r2SCAN+rVV10 predicts that an Al atom (in CH3AlCl; bonded to C and Cl, and to 2 Cl of the surface) of reacted AlMe2Cl (split into CH3AlCl2 (with Cl from the slab, on Cl) and CH3 (on Si)) on α-cristobalite-type SiO2(101) with a surface chlorine concentration of 4.9 × 10¹⁸ atoms m⁻² (adsorbed at a surface density of 0.61 × 10¹⁴ per cm²) (remark: other products may be lower) has an Al–C bond length of 1.93 Å, an Al–Cl bond length of 2.10 Å, a min. Al-Cl bond length (to surface) of 2.12 Å, a longest adsorbate–surface Al–Cl bond of 2.56 Å and a height above the topmost non-hydrogen atom of the adsorbate-free surface of 1.6 Å.